First-principles data

Q: What does r²SCAN+rVV10 give for the reaction [C6H5O]* + MoO2Cl2 → Cl* + [C6H5O]MoO2Cl* at a full inhibitor layer of phenol (bound by phenol → C6H5O* + ½ H2; 2.6 per nm²) on bare Mo(110) (1.54 nm² cell) (remark: not checked against measurements)?
A: The E(adsorbed products) − E(separated reactants) is -0.05 eV.

Q: What does r²SCAN+rVV10//rev-vdW-DF2 give for dissociation of adsorbed cyclo[C(CH(CH₃)₂)CHCHC(CH₂)CHCH] into cyclo[C(C(CH₃)₂)CHCHC(CH₂)CHCH]* and H* on Ru(0001) (remark: not checked against measurements)?
A: The ΔE_rxn (species adsorbed separately) is -0.37 eV.

Task: estimate the rev-vdW-DF2//r²SCAN+rVV10 result for the reaction TiCl4 → TiCl2* + Cl* + Cl* (in which further bonds part too) on bare W(110) (1.13 nm² cell) (remark: not checked against measurements; other bonds change too).
Answer: reaction energy with the products still adsorbed and the surface annealed, referenced to the separated reactants -3.73 eV

Q: What does RPBE//r²SCAN+rVV10 give for the etch step *CuI + *I → CuI2(g) (the Cu is an adatom, and takes I from the terrace) on Cu(100) with 3.9 I/nm² on the terrace (lateral cell area of 1.01 nm²) (remark: not checked against measurements)?
A: The reaction energy with the products still adsorbed is -0.04 eV and the energy change to the adsorbed product in its lowest-energy binding mode found is -0.39 eV.

Task: estimate the r²SCAN+rVV10//rev-vdW-DF2 result for the reaction Mo(NH3)(CO)5* → Mo(NH3)(CO)4* + CO* on Mo/N-terminated β-Mo2N(001) (remark: this method puts whole depositions too far uphill).
Answer: ΔE_rxn (species adsorbed separately) -1.12 eV

Task: estimate the RPBE//r²SCAN+rVV10 result for the etch step (*Si)SiCl3 + *Si-Cl → *Si-*Si + SiCl4(g), where the two that stay were already bonded before the step (SiCl4 leaving, with a neighbour's Cl; once the site has reacted with 2 HCl) on Si(100)-(2×1), with one Cl on each dimer atom (1.18 nm² cell) (remark: r2SCAN+rVV10 missed its lab check on desorption; includes the strain of a crowded layer).
Answer: overall reaction energy to the desorbed products -0.89 eV and desorption energy of the volatile product -0.44 eV

Q: What does optB88-vdW//rev-vdW-DF2 give for the reaction CH3NCH* → CH3N* + CH* on Al-terminated Al3Ti(110) (remark: not checked against measurements)?
A: The ΔE_rxn (species adsorbed separately) is -1.06 eV.

Task: estimate the optB88-vdW//rev-vdW-DF2 result for the reaction PH3* → PH2* + H* on Rh(211) (remark: not checked against measurements).
Answer: ΔE_rxn (species adsorbed separately) -0.88 eV